First-principles data

HSE06 gives cubic perovskite RbVF₃ an enthalpy of formation of -3.1 eV per atom.
r2SCAN+rVV10 predicts that KNbV2O8 [P-3m1] has an enthalpy of formation of -2.7 eV per atom.
r2SCAN predicts that PaAl₂ [Fd-3m] has an enthalpy of formation of -0.3 eV per atom.
r2SCAN gives Ca3BeSiN4 [C2] an enthalpy of formation of -1.3 eV per atom.
r2SCAN predicts that TlMo₃Te₃ [P6₃/m] has an enthalpy of formation of -0.4 eV per atom.
r2SCAN+rVV10 gives ordered Cs₀.₅Li₀.₅HgBr₃ [P3₂] an enthalpy of formation of -1.1 eV per atom.
r2SCAN+rVV10 gives La2CuRhO6 [R-3] an enthalpy of formation of -2.4 eV per atom.
r2SCAN+U predicts that Rb₃CrO₄ [P2₁] has an enthalpy of formation of -2.0 eV per atom.